DFT results

Within HSE06, Ca3SeO6 (R-3) is found to have an average electron effective mass of 0.60 m_0.
Within r2SCAN+rVV10, C10H6O6 (C2/c) (pressurized to 4.5 GPa) is found to have an average electron effective mass of 2.06 m_0.
Sc2GeSe4 (Fd-3m) was studied in PBEsol, where its average electron effective mass equals 0.56 m_0.
Within PBEsol, CsBr3 (R-3m) is found to have an average electron effective mass of 1.26 m_0.
ordered Hf0.5Zr0.25Ti0.25O2 (Pm) ([001] axis strained uniaxially by +3%) was studied in r2SCAN, where its average electron effective mass equals 1.50 m_0.
In experiments on unstrained ZnTe (cubic (Td), F-43m), the electron mass is 0.12 m_e (single crystal). wurtzite ZnTe (P63mc) (+2% uniaxial strain along [11-20], other dimensions held) was studied in HSE12s, where its average electron effective mass equals 0.12 m_0.
CdBi2O4 (C2/m) was studied in PBEsol+D3(BJ) (remark: doubtful), where its average electron effective mass equals 0.85 m_0.
Within LAK, Pb3Ge5Se2Te6 (Cm) (+1% uniaxial strain along [100]) is found to have an average electron effective mass of 0.42 m_0.
Within TASK, Sr2ZrO2Se2 (I4/mmm) is found to have an average electron effective mass of 0.80 m_0.
AlGaO3 (C2/c) (fixed ScGaO3 cell) was studied in r2SCAN, where its average electron effective mass equals 0.27 m_0.
CsRb2Ag3As2 (R-3m) (-3% biaxial strain parallel to (0001)) was studied in LAK, where its average electron effective mass equals 0.31 m_0.
AlPb2NbO6 (Amm2) was studied in PBEsol (remark: doubtful), where its average electron effective mass equals 0.87 m_0.